Ba2AgGa4Ge3 (C222), Li substituting for Ga (site 1 of 3), 1 in 12; r2SCAN; density of electronic states g(E) within roughly 0.4 eV on either side of the Fermi level: 0.298 states/eV per atom
yttrium antimonide Y5Sb3 (P63/mcm), substitutional Pb impurity at the Sb site, 1 in 12; optB88-vdW; density of electronic states g(E) within roughly 0.4 eV on either side of the Fermi level: 0.802 states/eV per atom
Fe5GaAl2 (I4/mmm), neutral Ga vacancy, 32-atom cell; BEEF-vdW; density of electronic states g(E) within roughly 0.4 eV on either side of the Fermi level: 1.020 states/eV per atom; spin polarisation near the Fermi level: -35.68 %; total magnetic moment per cell: 29.97 μB; maximum spin magnetic moment on a single atom: 2.356 μB
RbHgTlCl6 (P312), neutral Li interstitial, 27-atom cell, from the pure elements; HSE06 (remark: doubtful: it includes the strain energy of another functional's geometry); formation energy: -1.91 eV
yttrium scandium nitride YScN2 (Cmmm), substitutional C impurity at the N site (site 4 of 4), 1 in 24; HSE06 (remark: doubtful: it includes the strain energy of another functional's geometry); substitution energy E_sub: 4.56 eV
strontium copper oxide Sr3Cu2O7 (I4/mmm), substitutional Ca impurity at the Sr site (9-fold site), 1 in 12; HSE06; density of electronic states g(E) within roughly 0.4 eV on either side of the Fermi level: 0.144 states/eV per atom
HfTiZr2Co2Si4 (C222); HSE06; mean atomic volume: 16.2 A^3/atom
Ca2PF (010) surface (Pmmn), 8.5 Å film; r2SCAN; EA: 1.56 eV
molybdenum antimonide Mo2Sb3 (C2/m), (100) face, 17.8 Å film; PBEsol; surface energy per unit area: 0.71 J m⁻²
LiAg3Cl4 (I-42m); SOGGA; ΔE_f: -0.72 eV/atom
Cd3ZnS2Te2 (Pmm2), neutral Te-on-Cd antisite (next to 4 S), 32-atom cell, from the pure elements; LDA (remark: doubtful: it includes the strain energy of another functional's geometry); formation energy: 2.94 eV
Nb3W6Ta2Mo (Immm); r2SCAN; bulk modulus B: 259 GPa
potassium phosphide K2P3 (Fddd), substitutional Sr impurity at the K site (8-fold site), 1 in 16; HSE06 (remark: doubtful: it includes the strain energy of another functional's geometry); substitution energy E_sub: 0.15 eV
intermetallic Sr2PtAl (11-20) surface (R3m), 10.8 Å film; r2SCAN; work function Φ: 2.86 eV
LaCu4Ga6 (P-6m2), Si substituting for Ga (12-fold site), 1 in 18; HSE06; substitution energy E_sub: 0.66 eV
Fe2CoGe (F-43m); r2SCAN; ΔE_f: -0.10 eV/atom
Mo3VSe4Te4 (P3m1); r2SCAN+rVV10; maximum spin magnetic moment on a single atom: 1.117 μB
21R-silicon carbide, substitutional In impurity at the Si site (site 5 of 7), 14.3% In; HSE06 (remark: doubtful: the run may have ended in a false, metastable or unconverged electronic or spin state); theoretical largest energy gap near the Fermi level: 0.758 eV; total magnetic moment per cell: 0.000 μB; maximum spin magnetic moment on a single atom: 0.000 μB [observed: undoped SiC (21R, R3m): band gap = 2.86 eV (4.2 K, indirect, exciton gap (exciton binding energy not added))]
In3GaSb3As (Pm); HSE06 (remark: doubtful: the gap is so narrow that the bands may be inverted); electron effective mass: 0.04 m_e
intermetallic Ta2TiNi3Al18 (C2); r2SCAN+rVV10 (remark: doubtful: it includes the strain energy of another functional's geometry); excess enthalpy over a mechanical mixture of C2 TiNiAl6 and C2 TaNiAl6: 1.178 meV/atom
intermetallic VCuAl, slab cut parallel to the (001) plane, about 8 Å thick, with Au for the outermost Cu; optB86b-vdW; density of electronic states g(E) within roughly 0.2 eV on either side of the Fermi level: 0.721 states/eV per atom
Cs2KRbAs6 (Fmm2); HSE06; mean atomic volume: 38.1 A^3/atom
Si4C (11-20) surface (R-3m), 7.0 Å film; HSE06 (remark: doubtful); density of electronic states g(E) within roughly 0.2 eV on either side of the Fermi level: 0.232 states/eV per atom
YAg2In (Fm-3m), (110) surface, 7.3 Å film; HISS; theoretical E_gap: 0.00 eV